DFT results

PBEsol gives MnO [P42/mmc] (remark: not the ground state) a density of 5.461 g/cm³, a mean distance to the nearest neighbour of 1.929 Å, a lattice constant a of 2.938 Å, a lattice constant c of 4.999 Å and a mean distance from the Mn site to its 4 nearest neighbours of 1.929 Å. When MnO (cubic, Fm-3m) is measured, the density is 5.37 g/cm³ (298 K). PBEsol gives Cd2MgS3 [I-4m2] a density of 3.981 g/cm³, a mean distance to the nearest neighbour of 2.486 Å, a lattice constant a of 4.092 Å, a lattice constant c of 17.20 Å and a mean distance from the S site to its 4 nearest neighbours of 2.499 Å. PBEsol predicts that Zr4CN3 [Cmmm] has a density of 7.261 g/cm³, a mean distance to the nearest neighbour of 2.282 Å, a lattice constant a of 6.477 Å, a lattice constant b of 9.148 Å, a lattice constant c of 3.234 Å and a mean distance from the Zr site to its 6 nearest neighbours of 2.288 Å. PBEsol gives Cu2InAlTe4 [I-4] a density of 5.727 g/cm³, a mean distance to the nearest neighbour of 2.597 Å, a lattice constant a of 6.094 Å, a lattice constant c of 12.17 Å and a mean distance from the Te site to its 4 nearest neighbours of 2.641 Å. PBEsol predicts that HgMnTe2 [Cm] has a density of 6.703 g/cm³, a mean distance to the nearest neighbour of 2.697 Å, a lattice constant a of 7.691 Å, a lattice constant b of 4.530 Å, a lattice constant c of 7.694 Å and a β of the conventional cell of 109.2 °. PBE gives Hf4MoN5 [R-3m] a density of 12.85 g/cm³, a mean distance to the nearest neighbour of 2.236 Å, a lattice constant a of 3.200 Å, a lattice constant c of 38.47 Å and a mean distance from the Hf site to its 6 nearest neighbours of 2.254 Å. PBEsol predicts that PbZnSSe [P4/mmm] has a density of 7.137 g/cm³, a mean distance to the nearest neighbour of 2.789 Å, a lattice constant a of 3.944 Å, a lattice constant c of 5.736 Å and a mean distance from the Zn site to its 6 nearest neighbours of 2.816 Å. PBEsol gives La3Mg [Pm-3m] a density of 5.774 g/cm³, a mean distance to the nearest neighbour of 3.553 Å, a lattice constant a of 5.024 Å and a mean distance from the Mg site to its 12 nearest neighbours of 3.553 Å. PBE predicts that Hf3SnS8 [P-4m2] has a density of 5.964 g/cm³, a mean distance to the nearest neighbour of 2.519 Å, a lattice constant a of 4.374 Å, a lattice constant c of 13.25 Å and a mean distance from the Sn site to its 4 nearest neighbours of 2.570 Å. r²SCAN predicts that Ge2ZnO3 [C2/m] has a density of 5.250 g/cm³, a mean distance to the nearest neighbour of 1.993 Å, a lattice constant a of 8.750 Å, a lattice constant b of 5.131 Å, a lattice constant c of 7.896 Å and a β of the conventional cell of 112.6 °. PBE gives Ba3Mg2HgB3O9F3 [R3] a density of 4.826 g/cm³, a mean distance to the nearest neighbour of 1.764 Å, a lattice constant a of 9.047 Å, a lattice constant c of 13.03 Å and a mean distance from the Hg site to its 3 nearest neighbours of 2.210 Å. PBE predicts that In2NP [P3m1] has a density of 5.433 g/cm³, a mean distance to the nearest neighbour of 2.295 Å, a lattice constant a of 3.877 Å, a lattice constant c of 6.448 Å and a mean distance from the In site to its first shell of neighbours of 2.284 Å. PBEsol predicts that LiYSe2 [R-3m] has a density of 4.739 g/cm³, a mean distance to the nearest neighbour of 2.802 Å, a lattice constant a of 4.011 Å, a lattice constant c of 19.15 Å and a mean distance from the Y site to its 6 nearest neighbours of 2.832 Å. PBE gives Sr2BiNbSe6 [P4/mmm] a density of 5.176 g/cm³, a mean distance to the nearest neighbour of 2.797 Å, a lattice constant a of 5.351 Å, a lattice constant c of 10.65 Å and a mean distance from the Se site to its first shell of neighbours of 2.643 Å. PBE gives In4AlN5 [R3m] a density of 6.170 g/cm³, a mean distance to the nearest neighbour of 2.093 Å, a lattice constant a of 3.477 Å, a lattice constant c of 42.89 Å and a mean distance from the N site to its 4 nearest neighbours of 2.136 Å. PBE gives α-Ti a density of 4.567 g/cm³, a mean distance to the nearest neighbour of 2.879 Å, a lattice constant a of 2.940 Å, a lattice constant c of 4.651 Å and a shortest distance from Ti to another atom of 2.879 Å. Measurements on it find a density of 4.506 g/cm³ (α, hcp, 293 K) and a = 2.95, c = 4.684 Å (α, hP2, 298 K).